| formula | space group | functional | magnetic moment [μB per atom] |
|---|---|---|---|
| LaNi5Sn | P63/mmc | r2SCAN | 0.0 |
| MoCrNiIr | Pmmm | r2SCAN | 0.2 |
| CsFeI4 | Ccce | r2SCAN+U+rVV10 | 0.0 |
| MnH2I4 | P-1 | r2SCAN+U+rVV10 | 0.0 |
| ScMn2B6 | Immm | r2SCAN | 0.0 |
| Na2BaNpBr8 | P2/m | r2SCAN+rVV10 | 0.0 |
| K3ZnNp2O9 | P-3m1 | r2SCAN | 0.0 |
| MnGa2Se2S2 | P1 | r2SCAN | 0.0 |